Calculations on Mg₄LaGe₃ (No. 123) with DFT-PBEsol yield a volume of 21.7 Å^3/atom.